Calculated properties

(11-20) hexagonal Co2PdNi surface (space group P-6m2), 3.8 Å film / DFT-PBEsol / average DOS within approximately ±0.2 eV of the Fermi level: 1.585 states/eV per atom / spin polarisation of the electronic states near the Fermi level: -77.49 % / largest atomic spin magnetic moment: 2.005 μ_B
Y2C electride (space group R-3m), (10-11) surface, 12.2 Å film / MS-B86bl / average DOS within approximately ±0.2 eV of the Fermi level: 0.854 states/eV per atom
monoclinic PdNi (space group C2/m) / DFT (r2SCAN) / average DOS within approximately ±0.2 eV of the Fermi level: 1.105 states/eV per atom / mean Fermi speed: 2.968 10⁵ m/s / spin polarisation of the electronic states near the Fermi level: -77.16 % / largest atomic spin magnetic moment: 0.912 μ_B
BaFeSi3, (100) film, about 8 Å thick (on the ordered crystal's own axes) / DFT-PBEsol / average DOS within approximately ±0.2 eV of the Fermi level: 0.820 states/eV per atom / spin polarisation of the electronic states near the Fermi level: -28.33 % / largest atomic spin magnetic moment: 2.093 μ_B
(001) orthorhombic PdAu2In6 surface (space group Immm), 13.7 Å film / DFT-PBEsol / average DOS within approximately ±0.2 eV of the Fermi level: 0.448 states/eV per atom
(010) η-AuSn4 surface (space group Ccce), 5.9 Å film / DFT (r2SCAN) (remark: doubtful) / average DOS within approximately ±0.2 eV of the Fermi level: 0.460 states/eV per atom
(010) monoclinic Sr6N2OF3 surface (space group C2/m), 11.1 Å film / DFT-PBEsol (remark: doubtful: the average over energy may be far from the value at the Fermi level itself, and can even change the other way) / average DOS within approximately ±0.2 eV of the Fermi level: 0.188 states/eV per atom
Ta2Nb5, (0001) surface slab, about 13 Å thick ({111} on the underlying cubic axes), with Ti for the outermost Ta / DFT (r2SCAN) / average DOS within approximately ±0.2 eV of the Fermi level: 1.431 states/eV per atom
trigonal Fe2Al (space group P-3m1) / DFT (r2SCAN) / average DOS within approximately ±0.2 eV of the Fermi level: 0.363 states/eV per atom / mean Fermi speed: 6.024 10⁵ m/s / spin polarisation of the electronic states near the Fermi level: -12.83 % / largest atomic spin magnetic moment: 2.562 μ_B / mL (most magnetic element): 0.033 μ_B
(101) tetragonal Ca3Ag2Zn surface (space group P4/mmm), 6.9 Å film / DFT-PBEsol (remark: doubtful) / average DOS within approximately ±0.2 eV of the Fermi level: 0.687 states/eV per atom
Y3PtIn3Sn2 (space group P-62m) / r2SCAN+D3(BJ)-ATM / average DOS within approximately ±0.2 eV of the Fermi level: 0.550 states/eV per atom
(100) tetragonal YFeSi surface (space group P4/nmm), 12.0 Å film / DFT-PBEsol / average DOS within approximately ±0.2 eV of the Fermi level: 0.906 states/eV per atom / spin polarisation of the electronic states near the Fermi level: -33.20 % / largest atomic spin magnetic moment: 1.411 μ_B
(001) tetragonal NbIr2 surface (space group I4_1/amd), 6.0 Å film / DFT-PBEsol / average DOS within approximately ±0.2 eV of the Fermi level: 1.056 states/eV per atom
Pt4CuGa (space group C2/m), (100) surface, 5.5 Å film / DFT (r2SCAN) / average DOS within approximately ±0.2 eV of the Fermi level: 0.810 states/eV per atom
(110) tetragonal CuAu5Sn4 surface (space group I4), 17.8 Å film / N12 / average DOS within approximately ±0.2 eV of the Fermi level: 0.397 states/eV per atom
(001) orthorhombic V3CrMn surface (space group Cmcm), 4.0 Å film / DFT-PBEsol / average DOS within approximately ±0.2 eV of the Fermi level: 1.543 states/eV per atom
Zr2VCN2 (space group Imm2), (010) surface, 9.0 Å film / DFT-PBEsol / average DOS within approximately ±0.2 eV of the Fermi level: 0.383 states/eV per atom
(110) tetragonal Ta3Ni2 surface (space group I4/mmm), 4.5 Å film / DFT-PBEsol / average DOS within approximately ±0.2 eV of the Fermi level: 1.220 states/eV per atom
(100) orthorhombic Nb2WTiO8 surface (space group Cmmm), 10.2 Å film / SCAN+rVV10 / average DOS within approximately ±0.2 eV of the Fermi level: 0.359 states/eV per atom
rhombohedral CoCu2Al (space group R3m) / DFT-PBEsol / average DOS within approximately ±0.2 eV of the Fermi level: 0.689 states/eV per atom / mean Fermi speed: 3.194 10⁵ m/s / spin polarisation of the electronic states near the Fermi level: -45.20 % / arithmetic mean of the Voigt and Reuss shear moduli: 62.66 GPa / polycrystalline Young's modulus (Hill): 165.8 GPa / elastic stiffness c11: 255.5 GPa
Sc3IrGa2Al3, (10-10) surface slab, about 12 Å thick (on the ordered crystal's own axes) / BEEF-vdW / average DOS within approximately ±0.2 eV of the Fermi level: 0.682 states/eV per atom
(001) orthorhombic CrIrCo2 surface (space group Cmcm), 4.0 Å film / DFT-PBEsol (remark: doubtful) / average DOS within approximately ±0.2 eV of the Fermi level: 1.221 states/eV per atom / spin polarisation of the electronic states near the Fermi level: -36.68 % / largest atomic spin magnetic moment: 1.630 μ_B
(101) tetragonal W3MoCr2 surface (space group P4/mmm), 5.8 Å film / DFT-PBEsol / average DOS within approximately ±0.2 eV of the Fermi level: 1.105 states/eV per atom / spin polarisation of the electronic states near the Fermi level: 8.29 % / largest atomic spin magnetic moment: 1.817 μ_B
(110) cubic MoCr surface (space group Pm-3m), 6.3 Å film / DFT-PBEsol / average DOS within approximately ±0.2 eV of the Fermi level: 1.229 states/eV per atom
TiTa8 (space group I4/mmm), (110) surface, 13.9 Å film / hybrid DFT (HSE06) / average DOS within approximately ±0.2 eV of the Fermi level: 1.114 states/eV per atom
(010) orthorhombic W2Si surface (space group Fddd), 4.2 Å film / DFT-PBEsol / average DOS within approximately ±0.2 eV of the Fermi level: 0.715 states/eV per atom
(001) tetragonal Ir2Rh surface (space group I4_1/amd), 22.9 Å film / optB88-vdW / average DOS within approximately ±0.2 eV of the Fermi level: 1.113 states/eV per atom
tetragonal TaAuAg (space group P4/nmm) / vdW-DF3-opt2 / average DOS within approximately ±0.2 eV of the Fermi level: 0.356 states/eV per atom
(110) orthorhombic Co2Pd2Ni3 surface (space group Imm2), 10.4 Å film / DFT (r2SCAN) / average DOS within approximately ±0.2 eV of the Fermi level: 0.862 states/eV per atom / spin polarisation of the electronic states near the Fermi level: -68.27 % / largest atomic spin magnetic moment: 2.174 μ_B
(100) tetragonal WPtCu surface (space group P4/nmm), 5.5 Å film / DFT (r2SCAN) / average DOS within approximately ±0.2 eV of the Fermi level: 0.586 states/eV per atom
Ta4Mo, (100) surface slab, about 11 Å thick ({210} on the underlying cubic axes), with Zr for the outermost Ta / hybrid DFT (HSE06) / average DOS within approximately ±0.2 eV of the Fermi level: 0.896 states/eV per atom
La3Pd, (100) surface slab, about 7 Å thick / DFT (LDA) / average DOS within approximately ±0.2 eV of the Fermi level: 1.273 states/eV per atom